First-principles data

Be2MnV2O6 (Pnnm, No. 58) by PBE+U → total magnetic moment per atom 0.82 μB/atom
corundum V2O3 (R-3c), +1.5% biaxial strain in the (0001) plane, other dimensions held by DFT (LDA) (remark: doubtful) → density of states within about 0.2 eV of the Fermi energy 0.433 states/eV per atom, spin polarization near the Fermi level 19.42 %